Calculated properties

amorphous Ga-Zn-O with Ga:Zn = 2:1, O atom (neighbours Ga at 1.86 Å (which has 4 O), Zn at 1.91 Å (4 O), Zn at 1.91 Å (4 O); 2.39 Å from the defect) at an O vacancy holding one H (charge +1; as H on metal; the missing O was bonded to 2 Ga and 2 Zn; nearest metals Zn at 1.9 Å, Ga at 1.9 Å, Zn at 2.4 Å, Ga at 2.4 Å and Zn at 3.4 Å) by DFT-r2SCAN (remark: not checked against measurements; a learned potential made the glass; without the cell's charged background, about 0.2 eV higher per unit of positive charge; with the core hole its sign may differ) => initial-state chemical shift of the O 1s binding energy from its mean in the defect-free film -0.12 eV, initial-state contribution to the O 1s binding energy shift, referenced to the same atom with no defect present 0.47 eV
amorphous In-Ga-Zn oxide (In:Ga:Zn = 2:1:3), O atom (bonded to 1 Ga and 2 Zn; 2.97 Å from the defect) at an O vacancy holding one H (charge -1; as H on metal; the missing O was bonded to 2 In and 2 Zn; nearest metals Zn at 1.8 Å, Zn at 1.9 Å, In at 2.4 Å, In at 3.1 Å and Zn at 3.5 Å) by DFT-r2SCAN (remark: not checked against measurements; a learned potential made the glass; the structure isn't a minimum in HSE06; it may ionize in a larger cell; metals trap two of the electrons, and in HSE06 such forms are almost never as stable as charge +1; without the cell's charged background, about 0.2 eV higher per unit of positive charge; with the core hole its sign may differ) => initial-state chemical shift of the O 1s binding energy from its mean in the defect-free film 0.26 eV, initial-state contribution to the O 1s binding energy shift, referenced to the same atom with no defect present -0.12 eV
a-InGaZnO (In:Ga:Zn = 3:1:1), O atom (bonded to 3 In; 2.67 Å from the defect) at an O vacancy with one H 2.9 Å away (charge -1; as H on metal; the missing O was bonded to 2 In, 1 Ga and 1 Zn; the metals nearest to the vacant site are In at 1.4 Å, Ga at 1.7 Å, In at 2.5 Å, Zn at 2.5 Å and In at 3.6 Å) by DFT-r2SCAN (remark: not checked against measurements; a learned potential made the glass; metals trap two of the electrons, and in HSE06 such forms are almost never as stable as charge +1; without the cell's charged background, about 0.2 eV higher per unit of positive charge; with the core hole its sign may differ) => initial-state chemical shift of the O 1s binding energy from its mean in the defect-free film -0.26 eV, initial-state contribution to the O 1s binding energy shift, referenced to the same atom with no defect present 0.23 eV
low-density a-InGaZnO4 model with ρ = 5.24 g·cm⁻³, O atom (bonded to 2 Ga and 1 Zn; 3.70 Å from the defect) at an O vacancy with one H 2.5 Å away (charge -1; as H on metal; the missing O was bonded to 2 In and 2 Zn; the metals nearest to the vacant site are In at 1.7 Å, Zn at 1.8 Å, In at 2.1 Å, Zn at 2.3 Å and Ga at 3.4 Å) by DFT-r2SCAN (remark: not checked against measurements; a learned potential made the glass; it may ionize in a larger cell; metals trap two of the electrons, and in HSE06 such forms are almost never as stable as charge +1; without the cell's charged background, about 0.2 eV higher per unit of positive charge; with the core hole its sign may differ) => initial-state chemical shift of the O 1s binding energy from its mean in the defect-free film -0.28 eV, initial-state contribution to the O 1s binding energy shift, referenced to the same atom with no defect present -0.02 eV
amorphous In-Ga-O with In:Ga = 1:5, O atom (bonded to 3 Ga; 2.56 Å from the defect) at interstitial H (charge -1; as H on metal; nearest metals Ga at 1.5 Å, Ga at 3.0 Å, Ga at 3.0 Å, Ga at 3.2 Å and Ga at 3.3 Å) by DFT-r2SCAN (remark: not checked against measurements; a learned potential made the glass; usually not the lowest form at this charge; without the cell's charged background, about 0.2 eV higher per unit of positive charge; with the core hole its sign may differ) => initial-state chemical shift of the O 1s binding energy from its mean in the defect-free film 0.45 eV, initial-state contribution to the O 1s binding energy shift, referenced to the same atom with no defect present -0.11 eV
amorphous Ga-Zn-O with Ga:Zn = 1:1, O atom (neighbours Ga at 1.83 Å (which has 4 O), Ga at 1.84 Å (4 O), Zn at 1.97 Å (3 O); 3.55 Å from the defect) at an O vacancy with one H 2.8 Å away (charge -1; as H on metal; the missing O was bonded to 2 Ga and 1 Zn; the metals nearest to the vacant site are Ga at 1.5 Å, Zn at 1.9 Å, Ga at 2.1 Å, Zn at 3.3 Å and Ga at 3.4 Å) by DFT-r2SCAN (remark: not checked against measurements; a learned potential made the glass; metals trap two of the electrons; without the cell's charged background, about 0.2 eV higher per unit of positive charge; with the core hole its sign may differ) => initial-state chemical shift of the O 1s binding energy from its mean in the defect-free film -0.14 eV, initial-state contribution to the O 1s binding energy shift, referenced to the same atom with no defect present -0.95 eV
amorphous In-Ga-O with In:Ga = 2:1, O atom (bonded to 4 In; 3.28 Å from the defect) at an O vacancy with one H 4.3 Å away (charge -1; as H on metal; the missing O was bonded to 2 In and 1 Ga; the metals nearest to the vacant site are In at 1.8 Å, In at 2.0 Å, In at 2.2 Å, In at 2.3 Å and In at 3.8 Å) by DFT-r2SCAN (remark: not checked against measurements; a learned potential made the glass; it may ionize in a larger cell; metals trap two of the electrons, and in HSE06 such forms are almost never as stable as charge +1; without the cell's charged background, about 0.2 eV higher per unit of positive charge; with the core hole its sign may differ) => initial-state chemical shift of the O 1s binding energy from its mean in the defect-free film 0.49 eV, initial-state contribution to the O 1s binding energy shift, referenced to the same atom with no defect present 0.03 eV
amorphous form of Ga2O3, O atom (bonded to 3 Ga; 3.49 Å from the defect) (the higher in shift of 2 such) at interstitial H (charge -1; as H on metal; nearest metals Ga at 1.7 Å, Ga at 1.9 Å, Ga at 2.8 Å, Ga at 3.2 Å and Ga at 3.3 Å) by DFT-r2SCAN (remark: not checked against measurements; a learned potential made the glass; usually not the lowest form at this charge; without the cell's charged background, about 0.2 eV higher per unit of positive charge; with the core hole its sign may differ) => initial-state chemical shift of the O 1s binding energy from its mean in the defect-free film -0.34 eV, initial-state contribution to the O 1s binding energy shift, referenced to the same atom with no defect present -0.11 eV